Simulation summary

Task: estimate the one-shot HSE06 on r2SCAN+rVV10 orbitals and geometries result for a (100) slab in vacuum with 7 cation layers cleaved from bulk rock-salt MgO (space group Fm-3m) (bare 3×3 supercell of 79 Å² with 1 Sr substituting for Mg, dopants in cation layer 2 from the surface) (remark: the same calculation in r2SCAN+rVV10 missed its lab check).
Answer: E_seg, energy with the dopant at the segregated site minus that with it at the film center -0.122 eV per Sr